Calculated properties

orthorhombic In3Pd2TiZr2 (space group Amm2) | PET-OMat-S (machine-learned potential) | bulk modulus B: 105 GPa
cubic GaIrRhZn (space group F-43m) | optB86b-vdW | bulk modulus B: 217 GPa
trigonal BeCd2Se3 (space group P3m1) | PET-OMAD-S (machine-learned potential) | bulk modulus B: 56 GPa
orthorhombic C4NbTa2V (space group Cmmm) | PBEsol | bulk modulus B: 329 GPa
hexagonal AsCa2Cu2P (space group P-6m2) | PBEsol | bulk modulus B: 76 GPa
MgYIr4 (space group F-43m) | PBEsol | bulk modulus B: 216 GPa
hexagonal trimagnesium dinitride (space group P6_3/mmc) | PBEsol | bulk modulus B: 113 GPa
trigonal SeSr3Te2 (space group P-3m1) | PBEsol | bulk modulus B: 38 GPa